First-principles data

Mn3Au11 (C2/m); DFT-PBEsol; formation energy: -0.06 eV per atom
RbRhS2 (R-3m); DFT-HSE06 (remark: doubtful: it includes the strain energy of another functional's geometry); formation energy: -0.91 eV per atom
AlCuS2 (R-3m); DFT-PBEsol; formation energy: -0.73 eV per atom
PbHgSeTe (P2/m); DFT (LDA) (remark: doubtful: it includes the strain energy of another functional's geometry); formation energy: -0.20 eV per atom